Calculations on monoclinic ordered In<sub>0.25</sub>Al<sub>0.75</sub>Sb [#8] with DFT (r2SCAN) yield a calculated energy gap of 1.24 eV.

With DFT (LDA), we obtain for a neutral S vacancy (site 4 of 8) in HgZn3S4 [R3m] (48-atom cell) a calculated maximum gap around the Fermi energy of 0.465 eV and a calculated energy of the lowest unoccupied state relative to the highest occupied state of 0.465 eV.

Calculations on Ag6Cu5Al [Amm2] with hybrid DFT (HSE06) yield a density of states within about 0.4 eV of the Fermi energy of 0.255 states/eV per atom.

Calculations on an Au-for-Ru substitution (Au<sub>Ru</sub>) (site 2 of 3) in trigonal Co6 Cu5 Ru3 [#156] (dopant: Au, 16.7%) with DFT-PBEsol (remark: doubtful) yield a cell length a of 2.568 Å, a unit-cell parameter c of 28.61 Å, an average bond length at the dopant site (12 nearest neighbors) of 2.666 Å and a ΔV<sub>atom</sub>/V<sub>atom</sub> of 1.359 %.

Calculations on a Zn-for-Cu substitution (Zn<sub>Cu</sub>) (site 2 of 3) in monoclinic Al6 Co2 Cu3 Ni1 [#8] (site fraction 1/9) with hybrid DFT (HSE06) (remark: doubtful) yield a total spin magnetic moment of the cell of 7.123 Bohr magnetons.

With hybrid DFT (HSE06), we obtain for Cd2SPo [I-42d] a calculated energy gap of 0.76 eV.

Calculations on ScPt2Si2 [P4/nmm] with PET-OMat-S (machine-learned potential) yield a volume per atom of 16.5 A^3/atom.

With PET-MAD-S 1.6 (machine-learned potential), we obtain for a (010)-oriented monoclinic Ag2 Ba2 Sn1 surface [#15] (9.4 Å thick film) a specific surface energy of 0.69 J m⁻².

With DFT (LDA), we obtain for a Hf-for-Sc substitution (Hf<sub>Sc</sub>) (next to 5 Br and 1 Co) in rhombohedral Br12 Co1 Sc7 [#148] (dopant: Hf, 7.14%) a total spin magnetic moment of the cell of 1 Bohr magnetons and a largest on-site spin moment of 0.372 Bohr magnetons.

Calculations on a neutral Sc-on-Sb antisite (site 1 of 2) in Sc4Sb2PS [P2/m] (32-atom cell, from the pure elements) with OFR2 (remark: doubtful: it includes the strain energy of another functional's geometry) yield a formation enthalpy of 4.17 eV.

Calculations on a Sb-for-S substitution (Sb<sub>S</sub>) in rhombohedral NaHS (sodium bisulfide) [#160] (site fraction 1/12) with DFT-PBEsol yield a substitutional energy of 3.20 eV.

Calculations on a (100)-oriented tetragonal Bi2 Co1 La4 surface [#139] (7.4 Å thick film) with SOGGA yield a work function Φ of 2.95 eV.